Within PBE, CaPt3O4 [Pm-3n] is found to have a density of states within about 0.4 eV of the Fermi level of 0.231 states/eV per atom.

Within PBEsol, ZrSiC2 [P63mc] is found to have a lattice constant a of 3.283 Å, a lattice constant c of 11.22 Å, a density of 4.543 g/cm³, a mean distance to the nearest neighbour of 1.970 Å and a shortest distance between two atoms of 1.897 Å.

Ag2NiSn [P4/nmm] was studied in PBEsol, where its elastic constant C33 equals 130.4 GPa and its elastic constant C44 equals 46.01 GPa.

A barium dopant on a cesium site in CsFe2SiAs [I4mm] (1/5 substitution) was studied in PBEsol, where its density of states within about 0.4 eV of the Fermi level equals 0.837 states/eV per atom, its spin polarisation near the Fermi level equals -60.75 %, its net spin moment of the cell equals 11.09 μB and its largest spin moment on one atom equals 1.413 μB.

MgCdS2 [P3m1] was studied in SevenNet-l3i5 (machine-learned potential), where its volume equals 25 Å³/atom.

The (001) face of tetragonal scheelite BiVO4 (11.6-Å-thick slab) was studied in r2SCAN, where its mean distance to the nearest neighbour equals 1.823 Å, its distance between the film's outermost nuclei equals 10.44 Å and its shortest distance between two atoms equals 1.664 Å.

A (010) slab of FeCoNi (~9 Å thick, indexed on the ordered crystal's axes, outermost Fe replaced by Ru) was studied in PBEsol, where its net magnetic moment equals 1.3 μB/atom.

Within MEAM (force field), the (0001) face of hexagonal close-packed Ir (15.6-Å-thick slab) is found to have a surface energy of 2.8 J/m2.

The (001) face of In2B [Pnnm] (3.8-Å-thick slab) was studied in PBE, where its density of states within about 0.2 eV of the Fermi level equals 0.455 states/eV per atom.

The (010) face of InGaAl2Sb4 [Cm] (6.6-Å-thick slab) was studied in LDA, where its calculated band gap equals 0.2 eV.

Within PBEsol, the (110) face of AuAgIn [F-43m] (9.0-Å-thick slab) is found to have a density of states within about 0.2 eV of the Fermi level of 0.445 states/eV per atom.

A manganese dopant on a zinc site (site 2 of 3) in MgZn3O4 [Cm] (1/12 substitution) was studied in r2SCAN, where its net spin moment of the cell equals 5 μB and its largest spin moment on one atom equals 3.970 μB.

Within B3LYP, a lead dopant on an indium site (site 1 of 2) in In2Ga2SSe3 [P3m1] (with 25% lead) (remark: doubtful) is found to have a net spin moment of the cell of 0.125 μB and a largest spin moment on one atom of 0.032 μB.

The (10-11) face of corundum-type In2O3 (6.9-Å-thick slab) was studied in PBEsol, where its ionization energy equals 8.0 eV. In experiments on In2O3 (Ia-3), the ionisation energy is 8.15 eV.

Within PET-OMat-S+D3(BJ) (machine-learned potential), a neutral selenium-on-sulfur antisite (site 1 of 4) in W2MoS4Se2 [Cm] (vs. pure elements, 27 atoms/cell) is found to have a formation energy of 0.6 eV.

Within PBEsol, Nb2Mo3 [C2/m] is found to have a density of states within about 0.2 eV of the Fermi level of 0.539 states/eV per atom.